Computed values

baddeleyite-type HfO2, complex formed by a substitutional fluorine impurity at the oxygen site and a substitutional nitrogen impurity at the oxygen site (F_O–N_O), charge -1, spin 1/2, on the O site with 4 Hf at a mean 2.20 Å and the O site with 3 Hf at a mean 2.08 Å, about C1 symmetry, nucleus: Hf with 7 O at 2.05 to 2.26 Å, 5.65 Å from the atom with the most spin by HSE06 (remark: hardly checked against measurements for such a metal; the orbital term is left out, and may be large; the isotropic part lacks core polarization) -> ¹⁷⁷Hf HFC principal value Aii (lowest in magnitude) 17.2 MHz, principal component of A(¹⁷⁷Hf) with the second-largest magnitude 18.3 MHz, largest-magnitude principal value of the ¹⁷⁷Hf hyperfine tensor 18.8 MHz